First-principles data

When unstrained CdS (wurtzite, P63mc) is measured, the band gap is 2.42 eV (at Γ).
Task: estimate the GLLB-SC result for rock-salt cadmium sulfide (-1% uniaxial strain along [111]).
Answer: calculated band-gap energy 0.90 eV